- Ta$_2$AlC MAX phase, averaged over orientations, single crystal with fully diffuse surfaces: r2SCAN+SOC + a Boltzmann size-effect model (remark: not checked against measurements; its bulk resistivity comes from a calculation that missed its lab check) thin-film resistivity at 295 K and 5 nm thickness 65.9 micro-ohm cm, thin-film resistivity at 295 K and 10 nm thickness 51.3 micro-ohm cm, thin-film resistivity at 295 K and 20 nm thickness 43.6 micro-ohm cm, thin-film resistivity at 295 K and 50 nm thickness 39.0 micro-ohm cm
- titanium silicon carbide in P6$_3$/mmc, (10-11) top surface, current along [-12-10], single crystal with fully diffuse surfaces: r2SCAN + a Boltzmann size-effect model (remark: not checked against measurements; its bulk resistivity comes from a calculation that missed its lab check) thin-film resistivity at 295 K and 5 nm thickness 33.7 micro-ohm cm, thin-film resistivity at 295 K and 10 nm thickness 25.8 micro-ohm cm, thin-film resistivity at 295 K and 20 nm thickness 21.4 micro-ohm cm
- C14 ScRu$_2$, (10-11) top surface, current along [-12-10], single crystal with fully diffuse surfaces: r2SCAN + a Boltzmann size-effect model (remark: not checked against measurements; its bulk resistivity comes from a calculation that missed its lab check) thin-film resistivity at 295 K and 5 nm thickness 88.2 micro-ohm cm, thin-film resistivity at 295 K and 10 nm thickness 80.9 micro-ohm cm, thin-film resistivity at 295 K and 20 nm thickness 77.4 micro-ohm cm
- rock-salt zirconium nitride in Fm-3m, (111) top surface, current along [10-1], single crystal with fully diffuse surfaces: r2SCAN + a Boltzmann size-effect model (remark: not checked against measurements; its bulk resistivity comes from a calculation that missed its lab check; the phonons aren't converged) thin-film resistivity at 295 K and 5 nm thickness 21.3 micro-ohm cm, thin-film resistivity at 295 K and 10 nm thickness 17.5 micro-ohm cm, thin-film resistivity at 295 K and 20 nm thickness 15.7 micro-ohm cm
- YNi$_4$Si in Cmmm, (110) top surface, current in that plane and perpendicular to [001], single crystal with fully diffuse surfaces, with the a axis shorter than b: r2SCAN + a Boltzmann size-effect model (remark: not checked against measurements; its bulk resistivity comes from a calculation that missed its lab check) thin-film resistivity at 295 K and 5 nm thickness 22.2 micro-ohm cm, thin-film resistivity at 295 K and 10 nm thickness 18.0 micro-ohm cm, thin-film resistivity at 295 K and 20 nm thickness 15.9 micro-ohm cm